Calculated properties

Compound & Space group & Case & Functional & Remark & Result \\
\hline
triclinic As$_2$SO$_2$ & P1 & P1 configuration, 67% heteroatomic pairs & SCAN & doubtful: it includes the strain energy of another functional's geometry & relative energy vs. C2 ordering -12.40 meV atom⁻¹ \\
monoclinic C$_{10}$H$_4$Bi$_2$S$_2$ & P2$_1$/c & (001) biaxial strain, ε = +2% & PBEsol+D3(BJ) & - & D(E) averaged from about 0.4 eV below to about 0.4 eV above E$_F$ 0.102 states/eV per atom \\
HfInS2 & R-3m & - & r²SCAN+rVV10 & - & computed band-gap energy 0.00 eV \\
tetragonal VNi & P4/mmm & - & PBEsol+DMFT & - & maximum long-time d-shell magnetic moment in the paramagnetic phase 0.262 μB; max. instantaneous d moment 1.912 μB; quasiparticle mass renormalization 1.397 \\
cubic Ba$_2$MnMoO$_6$ & Fm$\bar{3}$m & - & MS0 & doubtful: it includes the strain energy of another functional's geometry & heat of formation -2.52 eV per atom \\
trigonal Cd$_3$Hg$_2$ZnTe$_6$ & P3m1 & (0001) biaxial strain, ε = +0.8% & HSE06 & - & computed band-gap energy 0.75 eV \\
tetragonal MnRh$_5$Cu$_2$ & I4/mmm & - & r2SCAN & - & V/N 13.2 Å^3/atom \\
orthorhombic SrHgSn$_2$ & Cmcm & - & SCAN & - & D(E) averaged from about 0.2 eV below to about 0.2 eV above E$_F$ 0.321 states/eV per atom \\